Calculated properties

Calculations on Ba2 O6 Rh1 Sb1 (Fm-3m) with DFT-HSE06 yield a theoretical least direct gap of 1.12 eV, a theoretical band gap with spin-orbit coupling of 1.13 eV and a theoretical least direct gap with spin-orbit coupling of 1.13 eV. Calculations on Ba1 Mg1 O6 Sr1 W1 (F-43m) with DFT-HSE06 yield a theoretical least direct gap of 4.40 eV, a theoretical band gap with spin-orbit coupling of 4.32 eV and a theoretical least direct gap with spin-orbit coupling of 4.39 eV.